1. YFe2Al (space group No. 51): r²SCAN energy of the cheapest swap of two unlike atoms 0.84 eV
2. Mn3Ge5 (space group P-4n2): r²SCAN energy of the cheapest swap of two unlike atoms 1.68 eV
3. MgSnSb2 (space group I-42d): HSE energy of the cheapest swap of two unlike atoms 0.70 eV
4. LaLuO2 (space group No. 166): r²SCAN energy of the cheapest swap of two unlike atoms 2.26 eV
5. Lu2MgS4 thiospinel: r²SCAN energy of the cheapest swap of two unlike atoms 1.08 eV
6. YCu2Al5 (space group No. 71): r²SCAN energy of the cheapest swap of two unlike atoms 0.84 eV
7. Y3GaTe2 (space group No. 12), elements: metals: r²SCAN energy of the cheapest swap of two unlike atoms 0.34 eV
8. LiBaSb (space group No. 194): r²SCAN energy of the cheapest swap of two unlike atoms 2.65 eV
9. CsCl-type RuGa: r²SCAN energy of the cheapest swap of two unlike atoms 1.49 eV
10. A15 V3Si (space group Pm-3n): r²SCAN energy of the cheapest swap of two unlike atoms 1.49 eV
11. CaTi4N5 (space group No. 87): r²SCAN energy of the cheapest swap of two unlike atoms -0.75 eV
12. Sc7Hg2Te2 (space group Imm2), elements: metals: r2SCAN+rVV10 energy of the cheapest swap of two unlike atoms 0.79 eV
13. SrZn2Sb2 (space group P-3m1): r2SCAN+rVV10 energy of the cheapest swap of two unlike atoms 2.63 eV
14. Mg2Si (space group Fm-3m), elements: metals: r²SCAN energy of the cheapest swap of two unlike atoms 4.34 eV
15. NiOs (space group P4/mmm): r²SCAN energy of the cheapest swap of two unlike atoms -0.37 eV
16. Ag2MgSiS4 (space group I-42m): HSE energy of the cheapest swap of two unlike atoms 0.28 eV
17. Cu3AlSe4 (space group No. 121), elements: metals: r²SCAN energy of the cheapest swap of two unlike atoms 0.05 eV
18. Heusler Co2FeGe (space group No. 225): r²SCAN energy of the cheapest swap of two unlike atoms 0.90 eV
19. chalcopyrite zinc silicon arsenide, elements: metals: r²SCAN energy of the cheapest swap of two unlike atoms 1.16 eV
20. Mn6Rh5Al (space group Cmmm): r²SCAN energy of the cheapest swap of two unlike atoms 0.06 eV
21. Ta3Si4 (space group No. 139), elements: metals: r²SCAN energy of the cheapest swap of two unlike atoms 2.16 eV
22. Mn5Ga (space group No. 65): r²SCAN energy of the cheapest swap of two unlike atoms 0.47 eV
23. PbCu2Te3 (space group No. 44): r2SCAN+rVV10 energy of the cheapest swap of two unlike atoms 0.32 eV
24. LaRuGe (space group P4/nmm): r²SCAN (remark: another defect is cheaper) energy of the cheapest swap of two unlike atoms 3.34 eV